Simulation summary

Within PW91, NbWO4 (space group Cmmm) is found to have a density of states within about 0.2 eV of the Fermi energy of 0.517 states/eV per atom. Within DFT-PBEsol, WMoN2 (space group P-3m1, trigonal) (+1.5% [1-100] uniaxial strain) is found to have a density of states within about 0.2 eV of the Fermi energy of 0.437 states/eV per atom, a Fermi velocity averaged over the Fermi surface of 7.332 10⁵ m/s, an energy difference ΔE with respect to the unstrained lattice of 3.352 meV/atom and a uniaxial stress σ (positive in tension) of 7.532 GPa. Within DFT (LDA), GdIrSi3 (space group I4mm, tetragonal) is found to have a density of states within about 0.2 eV of the Fermi energy of 0.333 states/eV per atom, an electron spin polarization in an energy window around E_F of -19.36 % and a maximum site-projected spin moment of 6.843 μB. NaCl-type niobium(IV) carbide (same cell size and shape as NbN) was studied in DFT-r2SCAN, where its density of states within about 0.2 eV of the Fermi energy equals 0.333 states/eV per atom and its Fermi velocity averaged over the Fermi surface equals 8.790 10⁵ m/s. Fe4Co3Ni (space group P4/mmm, tetragonal) (+1.5% [110] uniaxial strain) was studied in DFT-PBE, where its density of states within about 0.2 eV of the Fermi energy equals 0.999 states/eV per atom, its electron spin polarization in an energy window around E_F equals -70.84 %, its maximum site-projected spin moment equals 2.823 μB, its energy difference ΔE with respect to the unstrained lattice equals 0.342 meV/atom and its uniaxial stress σ (positive in tension) equals 0.825 GPa. Within DFT-PBEsol, MoNiSi4 (space group R-3m, rhombohedral) (at 2 gigapascals) (remark: doubtful) is found to have a density of states within about 0.2 eV of the Fermi energy of 0.255 states/eV per atom. LaLi2In (space group Fm-3m, cubic) (at 2 gigapascals) was studied in DFT-r2SCAN, where its density of states within about 0.2 eV of the Fermi energy equals 0.226 states/eV per atom and its Fermi velocity averaged over the Fermi surface equals 4.186 10⁵ m/s. HfTa3 (space group Cmmm, orthorhombic) (+3% [001] uniaxial strain) was studied in DFT-PBE, where its density of states within about 0.2 eV of the Fermi energy equals 1.501 states/eV per atom. Within DFT-PBE, molybdenum monoboride (space group Cmcm, orthorhombic) (same cell size and shape as CrB) is found to have a density of states within about 0.2 eV of the Fermi energy of 0.322 states/eV per atom and a Fermi velocity averaged over the Fermi surface of 7.557 10⁵ m/s. hafnium mononitride (space group P6_3/mmc, hexagonal) (-2% isotropic strain within the (0001) plane) was studied in DFT (LDA), where its density of states within about 0.2 eV of the Fermi energy equals 0.278 states/eV per atom. Within DFT-r2SCAN, CsCl-type InRh is found to have a density of states within about 0.2 eV of the Fermi energy of 0.524 states/eV per atom and a Fermi velocity averaged over the Fermi surface of 4.003 10⁵ m/s. SiTa (space group I-4m2, tetragonal) was studied in DFT-r2SCAN, where its density of states within about 0.2 eV of the Fermi energy equals 0.485 states/eV per atom. Within revPBE, ZrS (space group P4/nmm) (-0.75% biaxial strain in the (001) plane) is found to have a density of states within about 0.2 eV of the Fermi energy of 0.716 states/eV per atom, an energy difference ΔE with respect to the unstrained lattice of 1.841 meV/atom and a mean in-plane stress (negative in compression) of -2.105 GPa. rutile niobium dioxide (at 6 gigapascals) was studied in SCAN, where its density of states within about 0.2 eV of the Fermi energy equals 0.428 states/eV per atom. Within DFT-PBEsol, Ta2W2Mo (space group Fmm2, orthorhombic) (-0.8% [001] uniaxial strain) is found to have a density of states within about 0.2 eV of the Fermi energy of 0.547 states/eV per atom, an energy difference ΔE with respect to the unstrained lattice of 1.002 meV/atom and a uniaxial stress σ (positive in tension) of -2.301 GPa. Au2CuInSn4 (space group P2/m, monoclinic) was studied in DFT-PBEsol, where its density of states within about 0.2 eV of the Fermi energy equals 0.408 states/eV per atom. Within DFT-PBE, ZrTaSiGe (space group Pmm2, orthorhombic) (-1% isotropic strain within the (010) plane) is found to have a density of states within about 0.2 eV of the Fermi energy of 0.418 states/eV per atom. Within DFT (LDA), a sheet of NbWS4 is found to have a density of states within about 0.2 eV of the Fermi energy of 0.463 states/eV per atom. Within PBE+SOC, InGaBi2 (space group P-4m2, tetragonal) (remark: doubtful) is found to have a density of states within about 0.2 eV of the Fermi energy of 0.124 states/eV per atom. Mn2STe (space group R3m, rhombohedral) (+2.25% shear, axes [0001] and [11-20]) was studied in PW91, where its density of states within about 0.2 eV of the Fermi energy equals 0.544 states/eV per atom, its Fermi velocity averaged over the Fermi surface equals 1.791 10⁵ m/s, its electron spin polarization in an energy window around E_F equals -48.31 % and its maximum site-projected spin moment equals 4.242 μB. Nb4Ga3Al (space group Pmmm) was studied in WC, where its density of states within about 0.2 eV of the Fermi energy equals 0.537 states/eV per atom. BaSrCuO3 (space group Imm2, orthorhombic) was studied in r2SCAN+D4, where its density of states within about 0.2 eV of the Fermi energy equals 0.115 states/eV per atom. Within DFT-r2SCAN, TaNbC2 (space group P4/mmm, tetragonal) is found to have a density of states within about 0.2 eV of the Fermi energy of 0.324 states/eV per atom and a Fermi velocity averaged over the Fermi surface of 8.960 10⁵ m/s. Within DFT-PBEsol, MnPtCo6 (space group P4/mmm, tetragonal) (+2.25% shear, axes [001] and [100]) (remark: not the ground state; doubtful) is found to have a density of states within about 0.2 eV of the Fermi energy of 1.534 states/eV per atom, an electron spin polarization in an energy window around E_F of -22.09 % and an energy difference ΔE with respect to the unstrained lattice of 2.539 meV/atom. Within DFT-r2SCAN, a sheet of CuAlPBr (in-plane ε_xx = ε_yy = -1%) (remark: doubtful) is found to have a density of states within about 0.2 eV of the Fermi energy of 0.457 states/eV per atom. Within DFT-PBE, CrB-type VB (space group Cmcm) is found to have a density of states within about 0.2 eV of the Fermi energy of 0.302 states/eV per atom and a Fermi velocity averaged over the Fermi surface of 3.918 10⁵ m/s. Within vdW-DF-cx, Sc2In (space group P6_3/mmc, hexagonal) (same cell size and shape as Y2In) is found to have a density of states within about 0.2 eV of the Fermi energy of 1.469 states/eV per atom. Ru2Ni (space group P-3m1, trigonal) was studied in DFT-PBE, where its density of states within about 0.2 eV of the Fermi energy equals 1.439 states/eV per atom, its Fermi velocity averaged over the Fermi surface equals 3.564 10⁵ m/s, its G_VRH equals 131.5 GPa, its Young's modulus (Voigt–Reuss–Hill average) equals 337.0 GPa, its C11 equals 477.7 GPa and its C12 equals 194.0 GPa. CoAu2Cu (space group C2/m, monoclinic) (+6.75% shear, axes [100] and [010]) was studied in DFT-PBE, where its density of states within about 0.2 eV of the Fermi energy equals 0.957 states/eV per atom, its Fermi velocity averaged over the Fermi surface equals 2.736 10⁵ m/s, its electron spin polarization in an energy window around E_F equals -70.92 % and its maximum site-projected spin moment equals 1.740 μB. Within DFT-r2SCAN, TiNbAl6 (space group Cmmm, orthorhombic) (-0.5% [100] uniaxial strain) is found to have a density of states within about 0.2 eV of the Fermi energy of 0.290 states/eV per atom, an energy difference ΔE with respect to the unstrained lattice of 0.372 meV/atom and a uniaxial stress σ (positive in tension) of -1.567 GPa. Within DFT-r2SCAN, Na2PbSn (space group P63/mmc) (remark: doubtful) is found to have a density of states within about 0.2 eV of the Fermi energy of 0.362 states/eV per atom. Within DFT-PBE, Hf4Al2CN (space group P-3m1, trigonal) (+1% isotropic strain within the (0001) plane) is found to have a density of states within about 0.2 eV of the Fermi energy of 0.354 states/eV per atom.